Computed values

SnGeSSe3 (P3m1) was studied in r2SCAN+D3(BJ), where its lattice parameter along the a axis equals 3.668 angstrom, its c lattice constant equals 12.24 angstrom, its crystallographic density Dx equals 5.360 g cm⁻³ and its nearest-neighbor distance averaged over all atoms equals 2.592 angstrom.

SnO (Pmn21) (-0.5% uniaxial strain along [001]) was studied in PBE+D3(BJ), where its lattice parameter along the a axis equals 3.353 angstrom, its crystallographic density Dx equals 6.051 g cm⁻³, its nearest-neighbor distance averaged over all atoms equals 2.154 angstrom, its shortest bond length from O to its first coordination sphere equals 2.154 angstrom and its mean strain normal to the load axis equals 0.111 %. In the lab, unstrained SnO (tP4, P4/nmm) shows a density of 6.45 g/cm³.

GeBi2Te4 (I-4m2) was studied in GGA-PBE, where its lattice parameter along the a axis equals 6.230 angstrom, its c lattice constant equals 12.26 angstrom, its crystallographic density Dx equals 6.984 g cm⁻³ and its nearest-neighbor distance averaged over all atoms equals 3.055 angstrom. Experimentally, GeBi2Te4 (hexagonal, R-3m) has a density of 7.54 g/cm³.

Within r2SCAN+rVV10, AlBN2 (P-62m) is found to have a lattice parameter along the a axis of 4.871 angstrom, a c lattice constant of 6.466 angstrom, a crystallographic density Dx of 2.468 g cm⁻³ and a nearest-neighbor distance averaged over all atoms of 1.550 angstrom.

In3AlSc2N6 (P1) (at 7.5 GPa) was studied in GGA-PBE, where its lattice parameter along the a axis equals 5.927 angstrom, its unit-cell parameter b equals 5.937 angstrom, its c lattice constant equals 6.404 angstrom, its crystallographic density Dx equals 5.451 g cm⁻³, its nearest-neighbor distance averaged over all atoms equals 2.005 angstrom and its shortest bond length from In to its first coordination sphere equals 2.108 angstrom.

AlB3N4 (Imm2) (at 4.5 GPa) was studied in r2SCAN+D3(BJ), where its lattice parameter along the a axis equals 2.610 angstrom, its unit-cell parameter b equals 25.09 angstrom, its c lattice constant equals 4.465 angstrom, its crystallographic density Dx equals 2.623 g cm⁻³, its nearest-neighbor distance averaged over all atoms equals 1.490 angstrom and its shortest bond length from B to its first coordination sphere equals 1.393 angstrom.

GaCuPCl (I2_12_12_1) (under biaxial strain of +1% in the (100) plane) was studied in GGA-PBEsol, where its lattice parameter along the a axis equals 5.461 angstrom, its unit-cell parameter b equals 5.681 angstrom, its c lattice constant equals 10.46 angstrom, its crystallographic density Dx equals 4.086 g cm⁻³, its nearest-neighbor distance averaged over all atoms equals 2.295 angstrom and its shortest bond length from Cu to its first coordination sphere equals 2.202 angstrom.

Within r²SCAN, moganite (silicon dioxide) (C2/c) (ε_[001] = -1%, uniaxial) is found to have a lattice parameter along the a axis of 13.77 angstrom, a unit-cell parameter b of 4.856 angstrom, a c lattice constant of 8.637 angstrom, a crystallographic density Dx of 2.654 g cm⁻³, a nearest-neighbor distance averaged over all atoms of 1.612 angstrom and a shortest bond length from Si to its first coordination sphere of 1.611 angstrom. Experiment gives unstrained SiO2 (hexagonal quartz-like) a density of 2.65 g/cm³.

Within DFT-LDA, a sheet of ZrHfN2I2 is found to have a lattice parameter along the a axis of 3.652 angstrom, a nearest-neighbor distance averaged over all atoms of 2.425 angstrom and a vertical distance between the top and bottom atoms of 6.852 angstrom.

Within PBE+D3(BJ), 1T-hafnium disulphide (P-3m1) (under biaxial strain of -1.5% in the (0001) plane) is found to have a lattice parameter along the a axis of 3.544 angstrom, a c lattice constant of 5.786 angstrom, a crystallographic density Dx of 6.400 g cm⁻³, a nearest-neighbor distance averaged over all atoms of 2.524 angstrom, a shortest bond length from S to its first coordination sphere of 2.524 angstrom and a longest S–X distance (X = first-shell neighbor) of 2.524 angstrom. In the lab, unstrained HfS2 (P-3m1) shows a = 3.623 Å and a density of 6.03 g/cm³.

Within PBE+D3(BJ), VAlO2Se2 (P-6m2) (at 4 GPa) is found to have a lattice parameter along the a axis of 2.743 angstrom, a c lattice constant of 12.69 angstrom, a crystallographic density Dx of 5.383 g cm⁻³, a nearest-neighbor distance averaged over all atoms of 2.347 angstrom, a shortest bond length from Al to its first coordination sphere of 2.743 angstrom and a longest Al–X distance (X = first-shell neighbor) of 2.997 angstrom.

Within GGA-PBE, TiSnPb2O6 (Pmm2) is found to have a lattice parameter along the a axis of 3.875 angstrom, a unit-cell parameter b of 7.746 angstrom, a c lattice constant of 4.959 angstrom, a crystallographic density Dx of 7.552 g cm⁻³, a nearest-neighbor distance averaged over all atoms of 2.042 angstrom and a shortest bond length from Sn to its first coordination sphere of 1.965 angstrom.

HfLi5P3 (C2/c) was studied in GGA-PBE, where its lattice parameter along the a axis equals 13.31 angstrom, its unit-cell parameter b equals 6.021 angstrom, its c lattice constant equals 8.438 angstrom, its crystallographic density Dx equals 3.174 g cm⁻³, its nearest-neighbor distance averaged over all atoms equals 2.535 angstrom and its cell angle beta (conventional cell) equals 108.6 °.

PbB2GeO6 (R-3) (under biaxial strain of +3% in the (0001) plane) was studied in GGA-PBEsol, where its lattice parameter along the a axis equals 4.950 angstrom, its c lattice constant equals 15.89 angstrom, its crystallographic density Dx equals 5.872 g cm⁻³, its nearest-neighbor distance averaged over all atoms equals 1.564 angstrom, its shortest bond length from B to its first coordination sphere equals 1.391 angstrom and its longest B–X distance (X = first-shell neighbor) equals 1.391 angstrom.

Within GGA-PBEsol, AlInN2 (P3m1) is found to have a lattice parameter along the a axis of 3.307 angstrom, a c lattice constant of 5.449 angstrom, a crystallographic density Dx of 5.463 g cm⁻³, a nearest-neighbor distance averaged over all atoms of 1.953 angstrom, a shortest bond length from N to its first coordination sphere of 1.866 angstrom and a longest N–X distance (X = first-shell neighbor) of 2.177 angstrom.

Mo2S3Te (Imm2) was studied in PBE+D3(BJ), where its lattice parameter along the a axis equals 3.229 angstrom, its unit-cell parameter b equals 25.65 angstrom, its c lattice constant equals 5.553 angstrom, its crystallographic density Dx equals 6.003 g cm⁻³, its nearest-neighbor distance averaged over all atoms equals 2.450 angstrom and its shortest bond length from S to its first coordination sphere equals 2.387 angstrom.